Computed values

rhombohedral Sr₃CaIrO₆ (R3̄c), nitrogen-for-oxygen substitution (NO), sublattice concentration 1/24
functional: HSE06 hybrid DFT
remark: doubtful: it includes the strain energy of another functional's geometry
energy of substitution: 3.79 eV

tetragonal BaCuAlSi₂ (I4̄m2), arsenic-for-silicon substitution (AsSi), sublattice concentration 1/10
functional: HSE06 hybrid DFT
energy of substitution: -0.38 eV

monoclinic Cu₂HgSiS₃Te (Cm), germanium-for-silicon substitution (GeSi), sublattice concentration 1/4
functional: DFT (PBEsol)
energy of substitution: 0.63 eV

Y2Ir3GaSi4 (P-4m2), Al substituting for Ga, 1 in 4
functional: rev-vdW-DF2
remark: doubtful: it includes the strain energy of another functional's geometry
energy of substitution: -0.63 eV

monoclinic Y₃Cu₄Si₄ (C2/m), cobalt-for-copper substitution (CoCu), sublattice concentration 1/12
functional: HSE06 hybrid DFT
remark: doubtful
energy of substitution: -0.20 eV

BaCaMg (C2/m), Na substituting for Ca, 1 in 12
functional: HSE06 hybrid DFT
energy of substitution: 0.11 eV

trigonal Ti₁₀Ge₇ (P3̄1m), vanadium-for-titanium substitution (site 2 of 3), sublattice concentration 1/20
functional: HSE06 hybrid DFT
energy of substitution: 0.24 eV

tetragonal LaIrPdAs₂ (P4/nmm), lead-for-arsenic substitution (PbAs) (5-fold site), sublattice concentration 1/16
functional: r2SCAN+rVV10+SOC
remark: doubtful: it includes the strain energy of another functional's geometry
energy of substitution: 1.19 eV

monoclinic Mg₃Cd₃S₄Te₂ (Cm), indium-for-magnesium substitution (InMg) (site 1 of 3), sublattice concentration 1/9
functional: r2SCAN+rVV10+SOC
remark: doubtful: it includes the strain energy of another functional's geometry
energy of substitution: 2.57 eV

tetragonal ordered HgGe₀.₅Si₀.₅As₂ (I4̄), gold-for-mercury substitution (AuHg) (site 1 of 2), sublattice concentration 1/8
functional: r2SCAN meta-GGA
energy of substitution: 0.38 eV

CsCl-type RuAl, gold-for-aluminum substitution (AuAl), sublattice concentration 1/16
functional: r2SCAN meta-GGA
energy of substitution: 2.97 eV

Ti3VC2N2 (P4/mmm), Nb substituting for V, 1 in 4
functional: optB88-vdW
remark: doubtful: it includes the strain energy of another functional's geometry
energy of substitution: -0.24 eV

Zr5TaGe4 (P4/m), In substituting for Ge, 1 in 12
functional: optB88-vdW
remark: doubtful: it includes the strain energy of another functional's geometry
energy of substitution: 1.69 eV

YPd5Si (P4/mmm), Au substituting for Pd (12-fold site), 1 in 20
functional: PET-OMat-S (machine-learned potential)
energy of substitution: 0.24 eV

beta1-Ni₃Si, bismuth-for-nickel substitution (BiNi), sublattice concentration 1/24
functional: DFT (PBEsol)
energy of substitution: 4.45 eV

tetragonal Ag₄Zn₅ (I4/mmm), indium-for-zinc substitution (InZn) (next to 4 Ag and 8 Zn), sublattice concentration 1/15
functional: AM05
remark: doubtful: it includes the strain energy of another functional's geometry
energy of substitution: 0.51 eV